DFT results

Formula	Symmetry	Case	Theory	Remark	Result
MgCdZn2O4	Pm	Li substituting for Zn (site 2 of 2), 1 in 8	PBE	doubtful	net spin magnetic moment per cell 0.357 Bohr magnetons; largest on-site spin moment 0.033 Bohr magnetons
Cu2InAlO4	#187	N_O center (site 4 of 4), 12.5% N	PBEsol	-	cell length a 3.082 Å; unit-cell edge length c 23.10 Å; avg. dopant–NN distance (4 neighbors) 1.958 Å; relative change in mean atomic volume 0.976 %